ordered Sc0.5Ga0.5N (space group R-3m, rhombohedral); PW91 (remark: doubtful: it includes the strain energy of another functional's geometry); energy difference ΔE with respect to the Fd-3m ordered configuration -5.798 meV/atom
LiZn (space group Cmmm); DFT-PBE (remark: doubtful: it includes the strain energy of another functional's geometry); energy difference ΔE with respect to the Fd-3m ordered configuration 61.78 meV/atom